Calculated properties

LiF (100) (Fm3̄m) on CeO₂ (111) (Fm3̄m); r²SCAN+rVV10; interfacial work of separation: 0.434 J m-2; shortest distance across the interface: 2.05 angstrom; interfacial dipole: -0.375 eV
ZnAl₂Se₄ (100) (I4̄)/AlP (100) (F4̄3m) junction; r²SCAN+rVV10 with HSE06 band edges; valence-band offset (ZnAl₂Se₄ minus AlP): -0.184 eV; conduction-band offset (ZnAl₂Se₄ minus AlP): 0.779 eV
Ca₂SiO₄ (100) (Pnma)/Ca₂GeO₄ (100) (Pnma) junction; r²SCAN+rVV10 with HSE06 band edges; valence-band offset (Ca₂SiO₄ minus Ca₂GeO₄): 0.152 eV; conduction-band offset (Ca₂SiO₄ minus Ca₂GeO₄): 0.630 eV
Fm-3m MgSe(100) on I41/amd TiO2(112); r²SCAN+rVV10; interfacial work of separation: 1.16 J m-2; shortest distance across the interface: 1.99 angstrom; interfacial dipole: -0.820 eV
KI (100) (Fm3̄m) on PtS (101) (P4₂/mmc); r²SCAN+rVV10; interfacial work of separation: 0.564 J m-2; shortest distance across the interface: 2.80 angstrom; interfacial dipole: -1.90 eV
CaSnO₃/PbTi₀.₂₅Ge₀.₇₅O₃ heterojunction, strained to GdScO₃ (001); a dielectric-dependent hybrid+SOC (remark: this method failed a lab check: barrier for electrons); conduction-band offset (PbTi₀.₂₅Ge₀.₇₅O₃ minus CaSnO₃): -0.744 eV
MgF₂ (110) (P4₂/mnm) on RbNdO₂ (0001) (R3̄m), fit 2; r²SCAN+rVV10; interfacial work of separation: 0.203 J m-2; shortest distance across the interface: 2.90 angstrom; interfacial dipole: 0.552 eV
MgS (100) (Fm3̄m)/Si (100) (Fd3̄m) junction; r²SCAN+rVV10 with HSE06 band edges; valence-band offset (MgS minus Si): -2.30 eV; conduction-band offset (MgS minus Si): 0.422 eV